Te substituting for Zn in wurtzite zinc oxide in P63mc (1-in-18 replacement) was studied in evGW0@r²SCAN (remark: doubtful), where its calculated widest gap near the Fermi level equals 1.512 eV. In experiments on undoped ZnO (P63mc), the band gap is 3.2 eV (bulk).
TiCaGeO5 in C2/c was studied in r²SCAN+D3(BJ)-ATM, where its calculated widest gap near the Fermi level equals 3.272 eV and its calculated gap between filled and empty levels equals 3.272 eV.
P substituting for N (next to 4 Al) in Al3Sc2N5 in Imm2 (1-in-25 replacement) was studied in hybrid DFT (HSE06), where its calculated widest gap near the Fermi level equals 2.966 eV and its calculated gap between filled and empty levels equals 2.966 eV.
TiPbLa2O6 in R3 was studied in HISS, where its calculated widest gap near the Fermi level equals 4.066 eV and its calculated gap between filled and empty levels equals 4.066 eV.